Computed values

carbon interstitial in an asymmetric Σ27 CSL boundary of fcc copper, misorientation angle 35.4°, boundary planes (1 -4 1)/(-11 -4 5), MLFF-screened site, rank 22 out of 65 counting from the most stable, areal solute concentration 1.23 atoms/nm² by LAK + Landauer transport (remark: the same calculation in r2SCAN missed its lab check on pure metals' clean boundaries) -> excess specific resistance relative to the clean boundary 0.121 fΩ m², resistance–area product (RA) 0.292 fΩ m², mean probability of electron backscattering at the interface 24.8 %, G/A (Landauer) 0.8488 ×10¹⁵ S/m²
Si at the Σ9 (221)[1-10] symmetric tilt grain boundary in bcc Mo, on Mo sites, solute coverage 1.12 atoms/nm² by r2SCAN + Landauer transport (remark: this method missed its lab check on pure metals' clean boundaries; may not be converged) -> excess specific resistance relative to the clean boundary -0.051 fΩ m², resistance–area product (RA) 0.842 fΩ m², mean probability of electron backscattering at the interface 50.2 %, G/A (Landauer) 0.5960 ×10¹⁵ S/m²
H at the (20-21)[1-210] symmetric tilt grain boundary in hcp Ru, interstitial, 4.18 solute atoms per nm² by PBEsol + Landauer transport (remark: the same calculation in r2SCAN missed its lab check on pure metals' clean boundaries; may not be converged) -> excess specific resistance relative to the clean boundary 0.017 fΩ m², resistance–area product (RA) 0.489 fΩ m², mean probability of electron backscattering at the interface 42.3 %, G/A (Landauer) 0.8637 ×10¹⁵ S/m²